| compound | symmetry | case | functional | result | lab value |
|---|---|---|---|---|---|
| GaSiO₃ | P3̄1m, trigonal | - | hybrid DFT (HSE06) | calculated energy band gap 5.21 eV | - |
| NaSr₂UF₈ | I4/mmm, tetragonal | - | r²SCAN+U | density 5.19 g/cm³; E_compound − E_competing phases 17 meV atom⁻¹ | - |
| Li₅Ag | C2/m, monoclinic | - | PBEsol with the coupling to phonons | γ 8.32 mJ/(mol K²) | - |
| Ag2WSe4 | I-42m | - | AMSET (on HSE06's bands) | electron mobility in the photodiode 57.0 cm²/(V s); hole mobility in the photodiode 64.1 cm²/(V s) | - |
| Pd₃Al₂ (112) | I4/mmm, tetragonal | - | DFT (r2SCAN) | surface formation energy 1.58 J m⁻² | - |
| LaPdSn | P-62m | - | DFT (r2SCAN) | principal plasma energy ratio ħω_p,mid/ħω_p,max 0.60; solar absorptivity of a planar surface 46 %; luminous transmittance in daylight (10 nm film) 24 %; −ε′/ε″ (800 nm) 0.00; optical reflectance for 800 nm light 57 %; reflectance difference between polarizations at 800 nm 5 points | - |
| Nb₃AsTe₃ | P6₃/m, hexagonal | - | r²SCAN+rVV10 | density 7.27 g/cm³; E_compound − E_competing phases -11 meV atom⁻¹; cohesive energy E_c 5.05 eV atom⁻¹; DOS at E_F 0.33 per eV per atom | - |
| clinoenstatite (magnesium metasilicate) | - | - | DFT (r2SCAN) | G-modulus 79 GPa; Young's modulus E 192 GPa | MgSiO3 (bridgmanite, Pnma): shear modulus = 184.2 GPa; MgSiO3 (phase not stated): Young's modulus = 90 GPa (ceramic) |
| ZnGe(SO₄)₃ | R3c, rhombohedral | - | DFT (r2SCAN) | atomic volume 12.5 A^3/atom | - |
| TaVC (011̄1) | P3m1, trigonal | - | DFT (r2SCAN) | surface formation energy 2.58 J m⁻² | - |
| Ba2CuZn | P63/mmc | - | DFT (r2SCAN) | r2SCAN resistivity of a square wire of width 8 nm at room temperature 62.0 μΩ·cm | - |
| SiS2 | P21/c | - | DFT (r2SCAN) | r2SCAN electron-phonon coupling constant λ at a doping of 0.05 electrons per atom 1.02; logarithmic average phonon frequency ω_log at a doping of 0.05 electrons per atom in r2SCAN 16.1 meV; r2SCAN superconducting transition temperature from anisotropic theory with 0.05 added electrons per atom 13.8 K; r2SCAN superconducting transition temperature at a doping of 0.05 electrons per atom 13.3 K | - |
| Cu₃SiS₄ | Pmn2₁, orthorhombic | - | DFT (r2SCAN) | atomic volume 17.4 A^3/atom | - |
| LiFeMoO₄Cl | P2₁/m, monoclinic | - | r²SCAN+U | calculated smallest direct gap 2.36 eV; calculated band gap with SOC 2.35 eV | - |
| Ru₂TcGa | Fm3̄m, cubic | - | time-dependent r²SCAN | energy loss at the strongest EEL peak by time-dependent density functional theory 26.4 eV | - |
| AcMg₂Cu | Cmcm, orthorhombic | - | DFT (r2SCAN) | formation energy -0.14 eV atom⁻¹ | - |
| Gd2MoO6 | C2/c | temperature: 300, grain: 50, mass of: Gd, mass: 45.0 | Boltzmann equation in r²SCAN+U, with Gd's mass set to 45 | mean phonon Γ/ω at room temperature (r2SCAN+U BTE, atomic mass of one species altered) 2.30 %; κ_C/(κ_P + κ_C) at room temperature (phonon BTE, r2SCAN+U, mass substitution on one element) 23.00 %; relative contribution of four-phonon processes to the scattering of heat-carrying modes at room temperature, from the r²SCAN+U Boltzmann transport equation with the atomic mass of one element modified 5.0 %; Λ_50 at room temperature (phonon BTE, r2SCAN+U, mass of one element changed) 18.4 nm | - |
| ZrGe₂O₆ | P3̄1m, trigonal | - | hybrid DFT (HSE06) | magnetic moment per atom 0.00 μB/atom | - |
| Y5Al | C2/m | - | r²SCAN+rVV10 | max. atomic moment 0.30 μ_B; magnetisation μ_0M 0.00 T; absolute value of the spin polarization at E_F 0.00 %; FM stabilisation energy against the most favourable competing order -24 meV per magnetic atom | - |
| CsInI₂ | R3̄m, rhombohedral | - | hybrid DFT (HSE06) | calculated smallest direct gap 3.33 eV | - |
| post-perovskite CaPtO₃ | - | - | BSE on r²SCAN | O K-edge XLD 5.74 Mb; energy of the first O K-edge peak below the conduction band minimum (BSE) 1.3 eV | - |
| AgZnGaSe3 | Cm | - | DD-r²SCANH with spin-orbit coupling | difference between the lowest direct and fundamental band gaps (E_dir − E_g) in DD-r2SCANH 0.02 eV | - |
| Li₂AgGa₂ (101̄1) | R3̄m, rhombohedral | - | DFT (r2SCAN) | work function 3.34 eV | - |
| CuCd₂InS₄ | I4̄2m, tetragonal | - | r²SCAN+rVV10 | density 4.82 g/cm³; E_compound − E_competing phases 10 meV atom⁻¹; cohesive energy E_c 3.42 eV atom⁻¹ | - |